DFT results

Calculations on Heusler TiPd2Al (Fm-3m) with DFT (r2SCAN) yield a lattice constant a of 6.211 Å, a density of 7.976 g/cm³, a mean nearest-neighbor separation of 2.689 Å and a minimum atomic pair distance r_min of 2.689 Å.
With DFT (r2SCAN), we obtain for Ca substituting for Sr in Sr2AgAuO4 (C2/m) (1 in 6) a substitution energy E_sub of -0.1 eV.
Calculations on a vanadium dopant on a Ta site (site 2 of 2) in 4H(b)-TaSe2 (6.25% V doping) with rVV10 yield an electronic density of states near the Fermi level (within about 0.4 eV) of 0.544 states/eV per atom, a degree of spin polarisation around E_F of -0.83 % and a maximum atom-resolved spin moment of 1.422 Bohr magnetons.
With r2SCAN+D3(BJ), we obtain for the (010) SrV2O6 surface (C2/m) (film thickness 5.4 Å) a calculated E_gap of 2.6 eV.
With BEEF-vdW, we obtain for the (10-10) MgCuP surface (P-62m) (film thickness 5.4 Å) (remark: doubtful) an electronic density of states near the Fermi level (within about 0.2 eV) of 0.297 states/eV per atom.
With PET-OMAD-S+D3(BJ) (machine-learned potential), we obtain for In2Ga4Te5Se (Cm) a lowest ω_opt(Γ) (< 0 if imaginary) of 34.73 cm^-1.
With DFT (PBEsol), we obtain for a Mo dopant on a Mn site (MoMn) in TiMnRuAl (F-43m) (1/8 substitution) a substitution energy E_sub of 1.1 eV.
With hybrid DFT (HSE06), we obtain for the (100) Al5PAsSb3 surface (Imm2) (film thickness 8.4 Å) a mean nearest-neighbor separation of 2.514 Å, a slab thickness between the outermost nuclei of 7.544 Å and a minimum atomic pair distance r_min of 2.337 Å.
With SOGGA, we obtain for the (10-10) Cu2SnBi surface (P-3m1) (film thickness 11.0 Å) (remark: doubtful: it includes the strain energy of another functional's geometry) a surface energy per unit area of 0.8 J m-2.
With DFT (PBEsol), we obtain for Ca4Ir (I4_1/amd) a bulk modulus of 30 GPa.
Calculations on a neutral Sr monovacancy (VSr) in Sr2Pd3Ge (R-3m) (24 atoms/cell) with DFT (PBEsol) yield an electronic density of states near the Fermi level (within about 0.4 eV) of 0.365 states/eV per atom.
Calculations on the (010) NbWMo2 surface (Immm) (film thickness 9.0 Å) with PET-OMat-S (machine-learned potential) yield a surface energy per unit area of 2.8 J m-2.
With rVV10, we obtain for a two-dimensional crystal of HfSeHBr (R3m) (2 monolayers) (remark: doubtful) an average electron effective mass of 0.44 m₀.
With SevenNet-l3i5 (machine-learned potential), we obtain for an In dopant on a Sn site (InSn) in AuCu5Sn6 (R-3) (1/12 substitution) a substitution energy E_sub of 0.0 eV.
With DFT (r2SCAN), we obtain for TiNb5C3 (R3) a lattice constant a of 5.399 Å and a cell length c of 14.89 Å.
Calculations on P substituting for N (next to 1 Si) in HfGe4SiN8 (R3m) (1 in 32) with DFT (r2SCAN) yield a lattice constant a of 5.940 Å, a cell length c of 14.46 Å, an average distance from the impurity site to its closest neighbour of 2.140 Å and a lattice volume change on a per-atom basis of 2.564 %.